First-principles data

Q: What does HSE06 give for C replacing O in ZrSiO4 (space group #141) (remark: this charge state isn't settled)?
A: The d_min(C–Si), q = 0 is 1.79 angstrom, the magnitude of the C displacement from its lattice site for defect charge 0 is 0.18 angstrom, the d_min(C–Si), q = -1 is 1.75 angstrom, the magnitude of the C displacement from its lattice site for defect charge -1 is 0.04 angstrom, the d_min(C–Si), q = -2 is 1.71 angstrom and the magnitude of the C displacement from its lattice site for defect charge -2 is 0.04 angstrom.